DFT results

4H-SiC (P63mc), C on Si's site next to Cl on C's site, 4H polytype, charge 0, spin 1/2, on the hexagonal site of C and the quasi-cubic site of Si, about Cs symmetry, nucleus: Si with 3 C at 1.83 Å, 1 Cl at 2.51 Å and 2 Si at 2.64 to 2.65 Å, with the most spin
functional: PBEsol on HSE06 geometries
remark: the isotropic part lacks core polarization
²⁹Si isotropic hyperfine coupling constant: -112 MHz
anisotropic ²⁹Si hyperfine constant b (A∥ = a + 2b): -39.1 MHz